DFT results

compound	system	method	remark	reaction energy for dissociation at 0 K [eV]
gas-phase dissociation Hdmamp⁺ → CH2NMe2⁺ + (CH3)2COH	parent molecule: 1-dimethylamino-2-methyl-2-propanol	ωB97M-V//ωB97X-D3(BJ)	not checked against measurements	1.30